DFT results

* an isolated pair of neutral In and W atoms, lowest electronic state found, head-on collision, by centre-of-mass energy: scalar-relativistic LDA (remark: not checked against measurements) classical turning point at 300 eV 0.976 Å, classical turning point at 1000 eV 0.736 Å, classical turning point at 3000 eV 0.542 Å
* free pair of neutral lithium and silicon atoms, lowest electronic state found, head-on collision, by centre-of-mass energy: scalar-relativistic ωB97M-V (remark: not checked against measurements) classical turning point at 1 eV 1.632 Å, classical turning point at 3 eV 1.481 Å, classical turning point at 10 eV 1.140 Å, classical turning point at 30 eV 0.835 Å, classical turning point at 100 eV 0.581 Å, classical turning point at 300 eV 0.3859 Å
* free pair of neutral strontium and barium atoms, lowest electronic state found, head-on collision, by centre-of-mass energy: scalar-relativistic ωB97M-V (remark: not checked against measurements) classical turning point at 1000 eV 0.705 Å, classical turning point at 3000 eV 0.4992 Å
* free pair of neutral iron and antimony atoms, lowest electronic state found, head-on collision, by centre-of-mass energy: scalar-relativistic MP2 (remark: not checked against measurements; less sure, as one determinant describes the pair poorly) classical turning point at 30 eV 1.375 Å, classical turning point at 100 eV 1.108 Å
* an isolated pair of neutral Sb and W atoms, lowest electronic state found, head-on collision, by centre-of-mass energy: scalar-relativistic r²SCAN (remark: not checked against measurements; lacks spin-orbit coupling, which matters here) classical turning point at 1 eV 1.997 Å, classical turning point at 3 eV 1.920 Å, classical turning point at 10 eV 1.760 Å, classical turning point at 30 eV 1.542 Å, classical turning point at 100 eV 1.253 Å
* an isolated pair of neutral Al and Ru atoms, lowest electronic state found, head-on collision, by centre-of-mass energy: scalar-relativistic LDA (remark: not checked against measurements) classical turning point at 1000 eV 0.513 Å, classical turning point at 3000 eV 0.3444 Å
* free pair of neutral manganese and hafnium atoms, lowest electronic state found, head-on collision, by centre-of-mass energy: scalar-relativistic Hartree-Fock (remark: not checked against measurements) classical turning point at 300 eV 0.837 Å, classical turning point at 1000 eV 0.629 Å, classical turning point at 3000 eV 0.4542 Å
* free pair of neutral nitrogen and rhodium atoms, lowest electronic state found, head-on collision, by centre-of-mass energy: scalar-relativistic Hartree-Fock (remark: not checked against measurements) classical turning point at 3000 eV 0.2774 Å